Calculated properties

Compound & Case & Functional & Remark & Result \\
\hline
In-Ga-Zn oxide (amorphous, 5:1:6 metal atomic ratio) & O atom (bonded to 4 In; 2.89 Å from the defect) at an O vacancy holding one H (charge +1; as H on metal; the missing O was bonded to 2 In and 2 Zn; nearest metals Zn at 1.7 Å, In at 2.0 Å, In at 2.6 Å, Zn at 2.8 Å and Zn at 3.0 Å) & HSE06 on r2SCAN geometries & such values missed their lab check; a learned potential made the glass; the sign means little, as η is near 1 & electric quadrupole coupling constant C_Q of the O-17 nucleus 3.62 MHz \\
a-In-Zn-O (cation ratio In:Zn = 5:1) & O atom (bonded to 4 In; 3.03 Å from the defect) at interstitial H (charge +1; as a hydroxyl; nearest metals In at 2.6 Å, In at 2.6 Å, In at 2.6 Å, In at 2.8 Å and In at 3.4 Å) & DFT (r2SCAN) & such values missed their lab check; a learned potential made the glass; the sign means little, as η is near 1 & electric quadrupole coupling constant C_Q of the O-17 nucleus 1.16 MHz; η (EFG) 0.95 \\
amorphous In$_2$O$_3$ & O atom (bonded to 3 In at 2.01 to 2.11 Å), defect-free quenched configuration #7 & DFT (r2SCAN) & such values missed their lab check; a learned potential made the glass & electric quadrupole coupling constant C_Q of the O-17 nucleus 5.12 MHz; η (EFG) 0.34 \\
In-Ga-Zn oxide (amorphous, 1:4:1 metal atomic ratio) & O atom (bonded to 1 In and 2 Ga; 3.19 Å from the defect) at interstitial H (charge -1; as a hydroxyl; nearest metals Ga at 2.5 Å, Ga at 2.5 Å, Ga at 2.7 Å, Ga at 2.9 Å and Zn at 2.9 Å) & LAK on r2SCAN geometries & such values missed their lab check; a learned potential made the glass; metals trap two of the electrons, and in HSE06 such forms are almost never as stable as charge +1; includes a lasting rearrangement of the glass & electric quadrupole coupling constant C_Q of the O-17 nucleus 5.07 MHz \\
In-Ga-Zn oxide (amorphous, 3:2:1 metal atomic ratio) & O atom (bonded to 1 In, 1 Ga and 1 Zn; 2.54 Å from the defect) at an O vacancy holding one H (charge +1; as H on metal; the missing O was bonded to 2 In, 1 Ga and 1 Zn; nearest metals Ga at 1.9 Å, Zn at 2.1 Å, In at 2.3 Å, In at 2.7 Å and In at 3.2 Å) & DFT (r2SCAN) & such values missed their lab check; a learned potential made the glass & electric quadrupole coupling constant C_Q of the O-17 nucleus 2.52 MHz; η (EFG) 0.82 \\
amorphous InGaZnO$_4$ quenched at 3 K/ps & O atom (bonded to 3 In and 1 Ga; 3.10 Å from the defect) at interstitial H (charge +1; as a hydroxyl; nearest metals In at 2.6 Å, In at 2.6 Å, In at 2.6 Å, Zn at 2.7 Å and Zn at 3.0 Å) & LAK on r2SCAN geometries & such values missed their lab check; a learned potential made the glass & electric quadrupole coupling constant C_Q of the O-17 nucleus 2.74 MHz \\
amorphous In-Ga-Zn oxide (In:Ga:Zn = 10:1:1) & O atom (bonded to 3 In and 1 Zn; 3.17 Å from the defect) at an O vacancy (charge +2; the missing O was bonded to 2 In and 1 Zn; nearest metals Zn at 2.2 Å, In at 2.3 Å, In at 2.9 Å, Ga at 3.0 Å and In at 3.6 Å) & HSE06 on r2SCAN geometries & such values missed their lab check; a learned potential made the glass & electric quadrupole coupling constant C_Q of the O-17 nucleus -3.53 MHz \\
a-In-Zn-O (cation ratio In:Zn = 1:2) & O atom (bonded to 4 Zn at 1.95 to 2.12 Å), defect-free quenched configuration #7 & HSE06 on r2SCAN geometries & such values missed their lab check; a learned potential made the glass & electric quadrupole coupling constant C_Q of the O-17 nucleus 4.78 MHz \\
In-Ga-Zn oxide (amorphous, 2:3:1 metal atomic ratio) & O atom (bonded to 2 In and 2 Ga at 1.82 to 2.59 Å), defect-free quenched configuration #8 & HSE06 on r2SCAN geometries & such values missed their lab check; a learned potential made the glass & electric quadrupole coupling constant C_Q of the O-17 nucleus -4.28 MHz \\
a-Ga-Zn-O (cation ratio Ga:Zn = 5:1) & O atom (bonded to 2 Ga and 1 Zn; 2.31 Å from the defect) at an O vacancy holding two H (charge 0; as two H on metals; the missing O was bonded to 3 Ga; nearest metals Ga at 1.7 Å, Ga at 1.9 Å, Ga at 2.0 Å, Ga at 3.2 Å and Zn at 3.2 Å) & DFT (r2SCAN) & such values missed their lab check; a learned potential made the glass; includes a lasting rearrangement of the glass & electric quadrupole coupling constant C_Q of the O-17 nucleus 6.32 MHz; η (EFG) 0.33 \\
In-Ga-Zn oxide (amorphous, 1:1:4 metal atomic ratio) & O atom (bonded to 2 In and 2 Zn at 2.04 to 2.22 Å), defect-free quenched configuration #5 & DFT (r2SCAN) & such values missed their lab check; a learned potential made the glass & electric quadrupole coupling constant C_Q of the O-17 nucleus -2.73 MHz; η (EFG) 0.32 \\
In-Ga-Zn oxide (amorphous, 2:1:2 metal atomic ratio) & O atom (bonded to 3 In and 1 Ga at 2.00 to 2.37 Å), defect-free quenched configuration #7 & DFT (r2SCAN) & such values missed their lab check; a learned potential made the glass & electric quadrupole coupling constant C_Q of the O-17 nucleus 4.16 MHz; η (EFG) 0.19 \\